Within r²SCAN+rVV10, the reaction Sc-O + HF → Sc-F + H-O of one molecule with one Sc-O bond in amorphous Sc2O3 (at one 2.06 Å bond picked for a low transition state, with the attacked Sc bonded to 6 O, and the leaving O to 4 Sc at angles of 98°, 103° and 145° to the bond, in the product) (remark: a learned potential made the glass; other bonds change too; the molecule falls apart with no barrier; the attacked bond doesn't fully break) is found to have a Bader charge on the attacked Sc atom of 2.11 e, a net atomic charge of the leaving O from Bader analysis of -1.34 e, a Bader charge on the F atom of the molecule of -0.83 e and a Bader charge on the transferred H atom of 0.59 e.